4H-SiC (P63mc) with B on 2.08% of the Si sites (1.0×10²¹ cm⁻³), periodic array of neutral dopants, site beside 4 C (hexagonal), at the undoped r2SCAN lattice, site symmetry 3m, no spin-orbit coupling by HSE06 on r2SCAN geometries (remark: this method missed its lab check; another form is close in energy, and other methods may prefer it) → calculated ΔE$_{g}$ (undoped host, same hole density, jellium background) -0.030 eV, m*$_{opt}$ (undoped host + jellium, same hole concentration) 0.986 m_e, unscreened Drude plasma frequency of the pure host with equivalent jellium-compensated hole doping 1.19 eV
2H-MoSe2 (P63/mmc) with Nb on 4.17% of the Mo sites (6.7×10²⁰ cm⁻³), bulk layered crystal, periodic array of neutral dopants, at the undoped r2SCAN+rVV10 lattice, no spin-orbit coupling by LAK on r2SCAN+rVV10 geometries (remark: the same calculation in HSE06 missed its lab check) → calculated ΔE$_{g}$ (undoped host, same hole density, jellium background) 0.002 eV
hexagonal SiC (4H, P6₃mc) with 1.0×10²¹ Sb atoms/cm³ occupying 2.08% of the C positions, uncharged dopants in a regular array, each on a hexagonal site next to 4 silicon atoms, r2SCAN lattice as before doping, 3m symmetry at the dopant, SOC ignored by r²SCAN (remark: the same calculation in HSE06 missed its lab check; another form is close in energy, and other methods may prefer it) → calculated Δ(E$_{C}$ − E$_{V}$) of the pristine host with the same density n of jellium-compensated electrons -0.009 eV, optical mass m$_{opt}$ with the donors replaced by host atoms and jellium at the same free-electron count 0.429 m_e, Drude plasma frequency of the pristine host with the same electron concentration and a uniform compensating background 1.80 eV
S-site-doped 2H-MoS$_{2}$ (P63/mmc) with an atomic ratio As/(S + As) of 2.08% (7.7×10²⁰ cm⁻³), periodically doped bulk layered solid, neutral dopants, cell held at the pristine r2SCAN+rVV10 size and shape, no spin-orbit interaction by TASK on r2SCAN+rVV10 geometries (remark: the same calculation in HSE06 missed its lab check; the band edge that is followed isn't the host's outermost in this method) → calculated ΔE$_{g}$ (undoped host, same hole density, jellium background) 0.007 eV
aluminum-doped Si$_{3}$Ge (P-4m2) containing 2.5×10²⁰ cm⁻³ of substitutional Al_Ge (2.08% of that sublattice), ordered alloy supercell, periodic charge-neutral doping, pristine r2SCAN lattice constants, SOC not included by TASK on r2SCAN geometries (remark: the same calculation in HSE06 missed its lab check) → calculated ΔE$_{g}$ (undoped host, same hole density, jellium background) 0.006 eV, m*$_{opt}$ (undoped host + jellium, same hole concentration) 0.287 m_e, unscreened Drude plasma frequency of the pure host with equivalent jellium-compensated hole doping 1.10 eV
indium-doped Si$_{3}$Ge (P-4m2) containing 1.9×10²⁰ cm⁻³ of substitutional In_Ge (1.56% of that sublattice), ordered alloy supercell, periodic charge-neutral doping, pristine r2SCAN lattice constants, SOC not included by LAK on r2SCAN geometries (remark: the same calculation in HSE06 missed its lab check) → calculated ΔE$_{g}$ (undoped host, same hole density, jellium background) 0.004 eV, m*$_{opt}$ (undoped host + jellium, same hole concentration) 0.329 m_e, unscreened Drude plasma frequency of the pure host with equivalent jellium-compensated hole doping 0.889 eV
2H-MoSe$_{2}$ (space group P63/mmc) doped with 2.0×10²¹ cm⁻³ chlorine occupying 6.25% of the selenium sites, periodically doped bulk layered solid, neutral dopants, cell held at the pristine r2SCAN+rVV10 size and shape, no spin-orbit interaction by r2SCAN on r2SCAN+rVV10 geometries (remark: the same calculation in HSE06 missed its lab check) → calculated Δ(E$_{C}$ − E$_{V}$) of the pristine host with the same density n of jellium-compensated electrons -0.010 eV
bulk Si (Fd-3m) containing As_Si defects at a site fraction of 0.781% (3.9×10²⁰ cm⁻³), periodic charge-neutral doping, pristine r2SCAN lattice constants, SOC not included by r²SCAN (remark: the same calculation in HSE06 missed its lab check) → calculated Δ(E$_{C}$ − E$_{V}$) of the pristine host with the same density n of jellium-compensated electrons -0.004 eV, optical mass m$_{opt}$ with the donors replaced by host atoms and jellium at the same free-electron count 0.337 m_e, Drude plasma frequency of the pristine host with the same electron concentration and a uniform compensating background 1.26 eV
Y-doped ZnO (P63mc, 2.78% of Zn sites substituted, 1.2×10²¹ cm⁻³), periodic charge-neutral doping, pristine r2SCAN lattice constants, SOC not included by TASK on r2SCAN geometries (remark: the same calculation in HSE06 missed its lab check) → calculated Δ(E$_{C}$ − E$_{V}$) of the pristine host with the same density n of jellium-compensated electrons -0.068 eV, increase in the optical gap ΔE$_{g}$,opt (undoped host, equal electron density in jellium) 1.225 eV, optical mass m$_{opt}$ with the donors replaced by host atoms and jellium at the same free-electron count 0.458 m_e, Drude plasma frequency of the pristine host with the same electron concentration and a uniform compensating background 1.88 eV
B-doped 3C-SiC (F-43m) with 3.12% of the Si sites substituted (1.5×10²¹ cm⁻³), periodic charge-neutral doping, pristine r2SCAN lattice constants, SOC not included by HSE06 on r2SCAN geometries (remark: this method missed its lab check) → calculated ΔE$_{g}$ (undoped host, same hole density, jellium background) -0.004 eV, m*$_{opt}$ (undoped host + jellium, same hole concentration) 0.679 m_e, unscreened Drude plasma frequency of the pure host with equivalent jellium-compensated hole doping 1.75 eV
bulk Ge (Fd-3m) containing Ga_Ge defects at a site fraction of 1.85% (8.1×10²⁰ cm⁻³), periodically repeated neutral dopants, lattice constants fixed at the undoped r2SCAN values, no SOC, L-point conduction band edge by r²SCAN (remark: the same calculation in HSE06 missed its lab check; the band edge that is followed isn't the host's outermost in this method) → calculated ΔE$_{g}$ (undoped host, same hole density, jellium background) 0.009 eV
Mg-doped InAs (F-43m, 6.6×10²⁰ cm⁻³, 3.7% of In sites substituted), periodically repeated neutral impurity, at the pure host's r2SCAN+rVV10 lattice constants, SOC not included by r²SCAN (remark: the same calculation in HSE06 missed its lab check) → calculated ΔE$_{g}$ (undoped host, same hole density, jellium background) 0.012 eV, increase in the optical gap ΔE$_{g}$,opt (undoped host, equal hole density in jellium) 0.442 eV, m*$_{opt}$ (undoped host + jellium, same hole concentration) 0.482 m_e, unscreened Drude plasma frequency of the pure host with equivalent jellium-compensated hole doping 1.37 eV
GaAs (F-43m) with Si on 3.7% of the Ga sites (8.1×10²⁰ cm⁻³), periodic array of neutral dopants, at the undoped r2SCAN lattice, no spin-orbit coupling by TASK on r2SCAN geometries (remark: the same calculation in HSE06 missed its lab check) → calculated Δ(E$_{C}$ − E$_{V}$) of the pristine host with the same density n of jellium-compensated electrons -0.015 eV